Computed values

ωB97M-V/SMD//B3LYP-D4 predicts that the reaction of Si(OH)3-OH with H3PO4 in water that breaks the Si-O bond (with 6 extra explicit water molecules and 1 M etchant, via an associative route) (remark: this method missed its lab check; the change with temperature is unreliable) has an effective activation Gibbs energy at 80 °C (maximum rise above the lowest preceding minimum, reactants included) of 78.6 kJ mol⁻¹, a log10 of the Eyring rate constant per bond (s⁻¹) at 80 °C and 1 M etchant of 1.2, an effective activation Gibbs energy at 160 °C (maximum rise above the lowest preceding minimum, reactants included) of 96.8 kJ mol⁻¹ and a log10 of the Eyring rate constant per bond (s⁻¹) at 160 °C and 1 M etchant of 1.3.

ωB97M-V/SMD//B3LYP-D4 gives the aqueous cleavage of the Si-Cl bond of Si(SiH3)3-Cl (a cluster model of silicon after a halogen's etch) by F⁻ (1 further explicit water, etchant at 1 mol/L, associative path) (remark: this method missed its lab check; the change with temperature is unreliable; rough, as its top isn't a saddle; with so few waters the barrier may be far off) an effective activation Gibbs energy at 80 °C (maximum rise above the lowest preceding minimum, reactants included) of 30.1 kJ mol⁻¹ and a log10 of the Eyring rate constant per bond (s⁻¹) at 80 °C and 1 M etchant of 8.4.

ωB97M-V/SMD//B3LYP-D4 gives the aqueous cleavage of the Ti-O bond of Ti(OH)3-OTi(OH)3 (a cluster model of TiO2) by HF2⁻ (6 further explicit waters, etchant at 1 mol/L, a path on which the metal first binds the new group) (remark: this method missed its lab check; the change with temperature is unreliable; a lower path may exist; the metal has fewer neighbors than in many solids, so may react far more easily than its film; the metal may hold too few waters; ωB97M-V's barriers on metals are below measured ones; forms with a further bridge, which can be much lower, were left out) an effective activation Gibbs energy at 80 °C (maximum rise above the lowest preceding minimum, reactants included) of 34.2 kJ mol⁻¹ and a log10 of the Eyring rate constant per bond (s⁻¹) at 80 °C and 1 M etchant of 7.8.

ωB97M-V/SMD//B3LYP-D4 gives oxidation of the Si-H bond of Si(SiH3)2(OH)-H by H2O2 in HCl-containing aqueous solution, Si(SiH3)2(OH)-H modelling Si (+3 explicit H2O, [preassociated etchant] = 1 M, stepwise oxidation) (remark: this method missed its lab check; the change with temperature is unreliable) an effective activation Gibbs energy at 80 °C (maximum rise above the lowest preceding minimum, reactants included) of 114.0 kJ mol⁻¹ and a log10 of the reaction rate per bond in 1/s from the Eyring equation at 80 °C with the preassociated etchant complex at 1 M of -4.0.

ωB97M-V/SMD//B3LYP-D4 gives the aqueous Si-N bond-breaking etch reaction between two HF molecules and the Si(OH)3-NHSi(OH)3 cluster model of SiN_x (extra explicit H2O: 3, etchant: 1 mol/L, preassociated, mechanism: associative) (remark: this method missed its lab check; the change with temperature is unreliable; ωB97M-V's Si-N barriers are far below those from measured etch rates) an effective activation Gibbs energy at 80 °C (maximum rise above the lowest preceding minimum, reactants included) of 47.9 kJ mol⁻¹ and a log10 of the reaction rate per bond in 1/s from the Eyring equation at 80 °C with the preassociated etchant complex at 1 M of 5.8.

ωB97M-V/SMD//B3LYP-D4 gives the splitting of the silicon–oxygen bond in Si(OH)F2-OH by an F⁻ ion in water (with 3 extra explicit water molecules and 1 M etchant, via an associative route) (remark: this method missed its lab check; the change with temperature is unreliable) an effective activation Gibbs energy at 80 °C (maximum rise above the lowest preceding minimum, reactants included) of 82.5 kJ mol⁻¹ and a log10 of the Eyring rate constant per bond (s⁻¹) at 80 °C and 1 M etchant of 0.7.

ωB97M-V/SMD//B3LYP-D4 gives the aqueous oxidation of the Si-Si bond of SiF-Si at a corner of a ten-atom cage cut from silicon and capped with H, as on a (111) face (a cluster model of silicon) by ClO⁻ (3 further explicit waters, etchant at 1 mol/L, multistep oxidation) (remark: this method missed its lab check; the change with temperature is unreliable; the vibrations don't confirm a saddle; only the oxidant's O transfer was searched, and its Cl transfer may be much faster) an effective activation Gibbs energy at 80 °C (maximum rise above the lowest preceding minimum, reactants included) of 52.0 kJ mol⁻¹ and a log10 of the Eyring rate constant per bond (s⁻¹) at 80 °C and 1 M etchant of 5.2.

ωB97M-V/SMD//B3LYP-D4 gives the splitting of GeH3-SiH3 (model cluster for SiGe) at its Ge–Si bond by the HF2⁻ anion together with the NH4⁺ cation in aqueous medium (3 more waters included explicitly, 1 mol dm⁻³ etchant with its components already associated, proceeds directly with no adduct) (remark: this method missed its lab check; the change with temperature is unreliable; ωB97M-V's barriers for Ge and SiGe are far above those from measured etch rates) an effective activation Gibbs energy at 80 °C (maximum rise above the lowest preceding minimum, reactants included) of 169.5 kJ mol⁻¹ and a log10 of the reaction rate per bond in 1/s from the Eyring equation at 80 °C with the preassociated etchant complex at 1 M of -12.2.

ωB97M-V/SMD//B3LYP-D4 gives F⁻-induced Si–O bond scission in Si(CH3)F2–OSiH3 (low-k SiCOH cluster model) in aqueous solution (with 3 extra explicit water molecules and 1 M etchant, via an associative route) (remark: this method missed its lab check; the change with temperature is unreliable; rough, as its top isn't a saddle) an effective activation Gibbs energy at 80 °C (maximum rise above the lowest preceding minimum, reactants included) of 86.9 kJ mol⁻¹ and a log10 of the Eyring rate constant per bond (s⁻¹) at 80 °C and 1 M etchant of 0.0.

ωB97M-V/SMD//B3LYP-D4 predicts that the aqueous oxidation of the Ge-Ge bond of GeH(OH)2-GeH3 (a cluster model of germanium) by H2O2 with HCl (3 further explicit waters, etchant at 1 mol/L, its parts already together, multistep oxidation) (remark: this method missed its lab check; the change with temperature is unreliable; B3LYP-D4 and ωB97M-V disagree, so the saddle may be misplaced; probably too high, as this functional overestimates saddles with a long O-O bond; ωB97M-V's barriers for Ge and SiGe are far above those from measured etch rates) has an effective activation Gibbs energy at 80 °C (maximum rise above the lowest preceding minimum, reactants included) of 151.7 kJ mol⁻¹ and a log10 of the reaction rate per bond in 1/s from the Eyring equation at 80 °C with the preassociated etchant complex at 1 M of -9.6.

ωB97M-V/SMD//B3LYP-D4 predicts that the aqueous cleavage of the Si-O bond of Si(C(CH3)3)(CH3)2-OSiH3 (a cluster model of a silylated oxide or low-k film) by acid hydrolysis with H3O⁺ (3 additional explicit water molecules, 1 M etchant, direct pathway without adduct formation) (remark: this method missed its lab check; the change with temperature is unreliable; probably too high, as the hydronium must stay beside the bond) has an effective activation Gibbs energy at 80 °C (maximum rise above the lowest preceding minimum, reactants included) of 119.2 kJ mol⁻¹, a log10 of the Eyring rate constant per bond (s⁻¹) at 80 °C and 1 M etchant of -4.8, an effective activation Gibbs energy at 160 °C (maximum rise above the lowest preceding minimum, reactants included) of 133.8 kJ mol⁻¹ and a log10 of the Eyring rate constant per bond (s⁻¹) at 160 °C and 1 M etchant of -3.2.

ωB97M-V/SMD//B3LYP-D4 gives the breaking of the silicon-silicon bond in SiH(SiH3)2-SiH3 (a molecular model of silicon) by the OH⁻ ion in water (with 3 extra explicit water molecules and 1 M etchant, via an associative route) (remark: this method missed its lab check; the change with temperature is unreliable) an effective activation Gibbs energy at 80 °C (maximum rise above the lowest preceding minimum, reactants included) of 66.7 kJ mol⁻¹ and a log10 of the Eyring rate constant per bond (s⁻¹) at 80 °C and 1 M etchant of 3.0.

ωB97M-V/SMD//B3LYP-D4 predicts that Si–O bond scission by H2F3⁻(aq) in the As-doped oxide cluster model Si(OH)3-OAs(OH)2 (with 3 extra explicit water molecules and 1 M etchant, via an associative route) (remark: this method missed its lab check; the change with temperature is unreliable) has an effective activation Gibbs energy at 80 °C (maximum rise above the lowest preceding minimum, reactants included) of 63.6 kJ mol⁻¹ and a log10 of the Eyring rate constant per bond (s⁻¹) at 80 °C and 1 M etchant of 3.5.

ωB97M-V/SMD//B3LYP-D4 predicts that the breaking of the silicon–oxygen bond of Si(OSiH3)3-OSiH3, a cluster mimicking SiO2, by the F⁻ anion with the NH4⁺ cation in water (extra explicit H2O: 3, etchant: 1 mol/L, preassociated, mechanism: associative) (remark: this method missed its lab check; the change with temperature is unreliable) has an effective activation Gibbs energy at 80 °C (maximum rise above the lowest preceding minimum, reactants included) of 90.7 kJ mol⁻¹ and a log10 of the reaction rate per bond in 1/s from the Eyring equation at 80 °C with the preassociated etchant complex at 1 M of -0.6.

ωB97M-V/SMD//B3LYP-D4 gives the aqueous cleavage of the Si-O bond of Si(C(CH3)3)(CH3)2-OSiH3 (a cluster model of a silylated oxide or low-k film) by H3PO4 (3 additional explicit water molecules, 1 M etchant, direct pathway without adduct formation) (remark: this method missed its lab check; the change with temperature is unreliable) an effective activation Gibbs energy at 80 °C (maximum rise above the lowest preceding minimum, reactants included) of 138.5 kJ mol⁻¹, a log10 of the Eyring rate constant per bond (s⁻¹) at 80 °C and 1 M etchant of -7.6, an effective activation Gibbs energy at 160 °C (maximum rise above the lowest preceding minimum, reactants included) of 153.8 kJ mol⁻¹ and a log10 of the Eyring rate constant per bond (s⁻¹) at 160 °C and 1 M etchant of -5.6.

ωB97M-V/SMD//B3LYP-D4 gives Si nitride Si-N bond cleavage by OH⁻ (SiF3-N(SiH3)2 cluster, aqueous phase) (without additional explicit water molecules, etchant 1 mol L⁻¹, associative route) (remark: this method missed its lab check; the change with temperature is unreliable; with so few waters the barrier may be far off; ωB97M-V's Si-N barriers are far below those from measured etch rates) an effective activation Gibbs energy at 80 °C (maximum rise above the lowest preceding minimum, reactants included) of 99.7 kJ mol⁻¹ and a log10 of the Eyring rate constant per bond (s⁻¹) at 80 °C and 1 M etchant of -1.9.

ωB97M-V/SMD//B3LYP-D4 predicts that HCl-induced splitting of GaCl2(H2O)-OGa(OH)2(H2O) (Ga2O3 model cluster) at its Ga–O bond under aqueous conditions (3 more waters included explicitly, 1 mol dm⁻³ etchant with its components already associated, metal first takes up the new ligand) (remark: this method missed its lab check; the change with temperature is unreliable; the metal has fewer neighbors than in many solids, so may react far more easily than its film; the metal may hold too few waters; ωB97M-V's barriers on metals are below measured ones; forms with a further bridge, which can be much lower, were left out) has an effective activation Gibbs energy at 80 °C (maximum rise above the lowest preceding minimum, reactants included) of 35.6 kJ mol⁻¹ and a log10 of the reaction rate per bond in 1/s from the Eyring equation at 80 °C with the preassociated etchant complex at 1 M of 7.6.